First-principles data

transition-state theory on rev-vdW-DF2//r²SCAN+rVV10 predicts that the reaction Mo(CO)6 → Mo(CO)5* + CO on alpha-cristobalite SiO2(101) with a surface Cl concentration of 4.9 atoms nm⁻² (A = 1.63 nm², P = 10 Pa) (remark: this method missed its lab check on sticking probabilities) has an activation energy for reaction out of the adsorbed state from the Arrhenius equation at 250 °C of 1.49 eV, a log10 of the first-order rate constant for reaction of the adsorbed species, in s⁻¹, at 250 °C of -0.4, a log kb (base 10, backward reaction, s⁻¹) at 250 °C of 10.6 and a lg of the reactive collision probability at the surface at 250 °C of -14.8.
transition-state theory on optB88-vdW//r²SCAN+rVV10 gives the reaction [C4H10O3Si]H* + MoO2Cl2 → [C4H10O3Si]MoO2Cl* + HCl at a full inhibitor layer of butyltrihydroxysilane (bound by Si(nBu)(OH)3 + NH2* → SiC4H11O3* + NH3; 3.4 per nm²) on amorphous Si3N4 with surface densities of 4.3 NH2 and 4.3 NH per nm² (A = 1.16 nm², P = 10 Pa) (remark: not checked against measurements; an unconfirmed saddle; its edge-sharing tetrahedra may be unusually reactive; one patch of a glass that a learned potential made; the slab has a lower form; with estimated vibrations) an activation energy for reaction out of the adsorbed state from the Arrhenius equation at 400 °C of 0.60 eV, a log10 of the first-order rate constant for reaction of the adsorbed species, in s⁻¹, at 400 °C of 8.7 and a lg of the reactive collision probability at the surface at 400 °C of -4.9.